First-principles data

Crystal	Symmetry	Method	Result
CaGe2IrLa	C2/m, no. 12	r2SCAN	unscreened plasma energy of free electrons 2.53 eV; least unscreened plasma energy over polarisations 1.36 eV; lowest plasmon 14.06 eV; sunlight absorbed by an opaque piece 51 %; daylight through a 10 nm film 35 %; width of hyperbolic range 0.00 eV
As4Cu3PdSr2	P-4m2, no. 115	r2SCAN	unscreened plasma energy of free electrons 4.34 eV; least unscreened plasma energy over polarisations 3.01 eV; lowest plasmon 14.57 eV; plasmonic quality −ε1/ε2 at 633 nm 0.47; sunlight absorbed by an opaque piece 43 %; daylight through a 10 nm film 58 %